Formula; System; Theory; Remark; Result
Si DB (N_3 back-bonds) with added S, Si3N4 on polar GaN, near-interface; 1.0 Å into the amorphous Si3N4 from interface 2, the N face, (000-1), of GaN against Si3N4; DFT-HSE06; "one site in one model; a lower structure may be missing; the passivant also bonds to other atoms; its rebonding leaves an atom further out short of a bond; involves a charge at which the stack's own anions bond to each other; this method missed its lab check"; E(+1/-1) − E_V, with E_V of GaN 2.08 eV
Ga DB (N_3 back-bonds) with added S, SiO2 on polar GaN, near-interface; 0.7 Å into the GaN from interface 1, the Ga face, (0001), of GaN against SiO2; TASK; "one site in one model; one charge is only metastable; a lower structure may be missing; the passivant also bonds to other atoms; includes a wider rearrangement of the stack; its depth differs with its charge; the same calculation in HSE06 missed its lab check"; E(+3/+2) − E_V, with E_V of GaN -1.01 eV
a Ga vacancy near the interface of pseudomorphic Al0.5Ga0.5N on GaN(0001); 3.5 Å into the Al0.5Ga0.5N from interface 2, the N face, (000-1), of GaN against Al0.5Ga0.5N, at a site bonded to 4 N; DFT-HSE06; "one site in one model; a metastable level; the defect moves or rebonds away from this site; a broken-symmetry spin state; this method missed its lab check"; "E(+2/+1) − E_V, with E_V of GaN 0.21 eV; conduction band minimum of GaN minus the (+2/+1) charge transition level 3.01 eV; E(+2/+1) − E_V, with E_V of Al0.5Ga0.5N 0.62 eV; conduction band minimum of Al0.5Ga0.5N minus the (+2/+1) charge transition level 3.53 eV"
interstitial H near the interface of HfO2 on GaN(0001); 2.5 Å into the GaN from interface 1, the Ga face, (0001), of GaN against HfO2, bonded to 1 N at charge +1, bonded to 3 Ga at charge -1; TASK; "one site in one model; one charge is only metastable; the same calculation in HSE06 missed its lab check"; E(+1/0) − E_V, with E_V of GaN 3.46 eV
a Ga vacancy with added 3 H near the interface of Al2O3 on GaN(0001); 3.4 Å into the GaN from interface 1, the Ga face, (0001), of GaN against Al2O3; DFT-HSE06; "one site in one model; includes a wider rearrangement of the stack; this method missed its lab check"; E(+2/0) − E_V, with E_V of GaN 0.49 eV
O on N's site with added H near the interface of Al2SiO5 on GaN(0001); 4.1 Å into the GaN from interface 1, the Ga face, (0001), of GaN against Al2SiO5; TASK; "one site in one model; its depth differs with its charge; the same calculation in HSE06 missed its lab check"; E(+2/0) − E_V, with E_V of GaN 1.88 eV